Computed values

* a-C:H with 36 at.% H (modeled as C$_{96}$H$_{54}$), reaction C=C + HCl → C(Cl)-CH of one molecule with one C=C bond, at one 1.37 Å bond picked for a low product, with the attacked C bonded to 1 H and 2 C, and the double bond's other C to 3 C at angles of 108° and 127° to the bond, before the molecule comes: r²SCAN+rVV10 (remark: the glass is a bond-switching model) atoms-in-molecules (AIM) charge on the C undergoing attack -0.10 e, q$_{Bader}$ of the double bond's other C 0.04 e